DFT results

Cu6InO8 (Fm-3m) | DFT (r2SCAN) | mean Bader basin volume (Cu) 14.0 Å³ | mean Bader basin volume (In) 10.9 Å³ | mean Bader basin volume (O) 11.5 Å³
In2GaAlS6 (C2/c) | DFT (r2SCAN) | mean Bader basin volume (In) 16.3 Å³ | mean Bader basin volume (Ga) 12.6 Å³ | mean Bader basin volume (Al) 5.2 Å³ | mean Bader basin volume (S) 30.1 Å³
BiCuBa (P6₃/mmc) | r2SCAN+rVV10 | mean Bader basin volume (Ba) 28.6 Å³ | mean Bader basin volume (Cu) 21.8 Å³ | mean Bader basin volume (Bi) 40.4 Å³
LuBi2O4Br (P4/mmm) | DFT (r2SCAN) | mean Bader basin volume (Lu) 11.7 Å³ | mean Bader basin volume (Bi) 20.0 Å³ | mean Bader basin volume (O) 13.1 Å³ | mean Bader basin volume (Br) 32.5 Å³
BiAu₃Sr₂ (Fmmm) | DFT (r2SCAN) | mean Bader basin volume (Sr) 19.7 Å³ | mean Bader basin volume (Au) 30.4 Å³ | mean Bader basin volume (Bi) 36.0 Å³
Pd₃ZnRb₂F₁₂ (C2/m) | DFT (r2SCAN) | mean Bader basin volume (Rb) 30.7 Å³ | mean Bader basin volume (Zn) 8.3 Å³ | mean Bader basin volume (Pd) 13.1 Å³ | mean Bader basin volume (F) 15.2 Å³
TmPbCsBr₆ (P312) | r2SCAN+rVV10 | mean Bader basin volume (Cs) 40.4 Å³ | mean Bader basin volume (Pb) 25.5 Å³ | mean Bader basin volume (Tm) 14.8 Å³ | mean Bader basin volume (Br) 43.1 Å³
ZnTaTi₃ (C2/m) | DFT (r2SCAN) | mean Bader basin volume (Ti) 13.3 Å³ | mean Bader basin volume (Ta) 24.5 Å³ | mean Bader basin volume (Zn) 19.8 Å³
C12H12AuClF6N3P (P-1) | r2SCAN+rVV10 | mean Bader basin volume (N) 11.3 Å³ | mean Bader basin volume (H) 6.0 Å³ | mean Bader basin volume (Au) 18.4 Å³ | mean Bader basin volume (C) 9.6 Å³ | mean Bader basin volume (P) 2.1 Å³ | mean Bader basin volume (Cl) 30.6 Å³
Zn₂Cu₂NbTi₂ (C2/m) | DFT (r2SCAN) | mean Bader basin volume (Ti) 11.2 Å³ | mean Bader basin volume (Nb) 17.6 Å³ | mean Bader basin volume (Cu) 15.1 Å³ | mean Bader basin volume (Zn) 15.8 Å³
Ti12AuGa3 (Pmmm) | DFT (r2SCAN) | mean Bader basin volume (Ti) 13.6 Å³ | mean Bader basin volume (Au) 27.5 Å³ | mean Bader basin volume (Ga) 23.3 Å³
Zn₂PdSr₈ (C2/m) | r2SCAN+rVV10 | mean Bader basin volume (Sr) 40.9 Å³ | mean Bader basin volume (Pd) 53.1 Å³ | mean Bader basin volume (Zn) 52.7 Å³
RbPdF3 (Pm-3m) | DFT (r2SCAN) | mean Bader basin volume (Rb) 24.0 Å³ | mean Bader basin volume (Pd) 14.0 Å³ | mean Bader basin volume (F) 13.8 Å³
Zn₃AuPd₆ (P2₁/m) | DFT (r2SCAN) | mean Bader basin volume (Pd) 15.9 Å³ | mean Bader basin volume (Au) 17.8 Å³ | mean Bader basin volume (Zn) 10.9 Å³
ordered Cs₀.₅K₀.₅BiO₂ (C2) | DFT (r2SCAN) | mean Bader basin volume (Cs) 33.8 Å³ | mean Bader basin volume (K) 21.9 Å³ | mean Bader basin volume (Bi) 26.5 Å³ | mean Bader basin volume (O) 17.5 Å³
Ti5Rh2In4 (Pbam) | DFT (r2SCAN) | mean Bader basin volume (Ti) 12.0 Å³ | mean Bader basin volume (Rh) 21.7 Å³ | mean Bader basin volume (In) 23.1 Å³